DFT results

Formula  Space group  Case  Method  Remark  Maximum zone-center phonon frequency (no LO-TO splitting) [cm-1]
Al2PSb  R3m  -1.5% biaxial strain in the (10-10) plane  r2SCAN  without LO-TO splitting  433